Calculated properties

At the r²SCAN+rVV10 level, a free-standing (001) film of 6 cation layers cut from tetragonal (P42/nmc) HfO2 (indexed on a 3.6 × 3.6 × 5.2 Å cell, with 1 × (O replaced by 2 Cl) on each face per 25 Å² cell) (remark: not checked against measurements; the film left that phase as it relaxed, and what it became depends on the search) shows a mean bond length of Cl bound to 1 cation (at the face with the lower vacuum level) of 2.38 Å, a mean Bader charge of Cl bound to 1 cation (at the face with the lower vacuum level) of -0.64 e, a mean bond length of Cl bound to 2 cations (at the face with the lower vacuum level) of 2.59 Å, a mean Bader charge of Cl bound to 2 cations (at the face with the lower vacuum level) of -0.66 e, a mean bond length of O bound to 3 cations (at the face with the lower vacuum level) of 2.11 Å and a mean Bader charge of O bound to 3 cations (at the face with the lower vacuum level) of -1.27 e.
At the r²SCAN+rVV10 level, a slab model of the orthorhombic Pca21 ZrO2 (110) surface (free-standing, 8 cation layers) (bulk P along [001], HCl surface density of 1 per 37 Å² on each of the two faces) (remark: not checked against measurements) shows a mean bond length of Cl bound to 1 cation (at the surface) of 2.44 Å, a mean Bader charge of Cl bound to 1 cation (at the surface) of -0.69 e, a mean bond length of O bound to 3 cations (at the surface) of 2.11 Å, a mean Bader charge of O bound to 3 cations (at the surface) of -1.30 e, a mean bond length of OH bound to 2 cations (at the surface) of 2.20 Å and a mean Bader charge of OH bound to 2 cations (at the surface) of -0.71 e.